Calculated properties

1. SrRu2As2 (I4/mmm): rev-vdW-DF2 density 7.45 g/cm³, energy above competing phases -87 meV/atom, states at Fermi level 0.34 per eV per atom
2. Pd5In3 (Pbam): r²SCAN density 10.88 g/cm³, energy above competing phases -1 meV/atom, cohesive energy 4.04 eV/atom, states at Fermi level 0.41 per eV per atom